Task: estimate the DFT-PBEsol result for tetragonal Sc$_3$RhGa$_2$ (space group P4/mmm) (remark: without LO-TO splitting).
Answer: highest-frequency Γ mode without LO–TO splitting 277 1/cm

Task: estimate the DFT (r2SCAN) result for orthorhombic CdHgSTe (space group Pmm2) (-0.8% biaxial strain parallel to (001)) (remark: without LO-TO splitting).
Answer: highest-frequency Γ mode without LO–TO splitting 258 1/cm